DFT results

| formula | system | functional | remark | result |
|---|---|---|---|---|
| α-cristobalite SiO2(101) surface with 4.9 single silanol groups/nm² | reaction O-H* + SiH3(NMe2) → O-SiH3* + HNMe2 (first ligand exchange), in-plane supercell area of 1.63 nm² | HSE06-D3(BJ)//r²SCAN+rVV10 | r2SCAN+rVV10 missed its lab check on barriers | forward barrier from the adsorbed state 0.36 eV; ΔE‡ relative to separated reactants -0.39 eV; back-reaction barrier from the surface-bound products 1.01 eV; overall energy barrier including desorption (largest rise from any state to a subsequent one) 0.75 eV |
| slab of Si(111) whose top-layer atoms are each capped with one H | etch step (*Si)3Si• + SF4(g) → (*Si)3SiF + SF3(g) (the dangling bond taking F from SF4), simulation cell of 1.15 nm² | HSE06-D3(BJ)//r²SCAN+rVV10 with a ωB97M-V cluster correction | r2SCAN+rVV10 missed its lab check on barriers; semilocal DFT tends to lower or remove radicals' barriers | forward barrier from the adsorbed state 0.47 eV; E(TS) − E(separated reactants) 0.18 eV; overall energy barrier (largest increase from any state to a subsequent one, including desorption) 0.47 eV |